Simulation summary

compound & case & functional & remark & E$_{products}$ − E$_{reactants}$ (free molecule and empty glass as reactants, byproduct removed to the gas phase) [eV] \\
\hline
organosilica glass (SiCOH) with equimolar CH3 and Si (model composition Si$_{22}$C$_{22}$O$_{33}$H$_{66}$) & reaction Si-CH3 + H2 → Si-H + CH4 of one molecule with one Si-CH3 bond, attack at the Si of one SiO3C1 unit, 1.85 Å bond picked for low final-state energy, leaving C attached to 3 H and 1 Si at 110°, 110° and 113° to this bond & rev-vdW-DF2 on r2SCAN+rVV10 geometries & the same calculation in r2SCAN+rVV10 missed its lab check on reaction energies; the glass is a bond-switching model & -0.15 \\